First-principles data

Calculations on the decomposition of surface-bound CH3NCCH to surface-bound CH2NCCH and hydrogen adatom on Ru(10-11) with RPBE//rev-vdW-DF2 yield an activation energy from the adsorbed reactant of 0.87 eV.

With optB88-vdW//rev-vdW-DF2, we obtain for MoO2Cl2(ads) → MoOCl2(ads) + O(ads) on Mo(110) at a NH precoverage of 10.7 nm⁻² (simulation cell of 1.12 nm² in the surface plane) (remark: the same calculation in rev-vdW-DF2 missed its lab check on clean surfaces' barriers; the layer rearranges into a higher form than its reference, and a lower one may exist) an activation energy from the adsorbed reactant of 0.94 eV, a TS energy vs. gas-phase reactant of -1.79 eV and a transition-state energy relative to that on the clean surface, both referenced to the gas phase of 2.93 eV.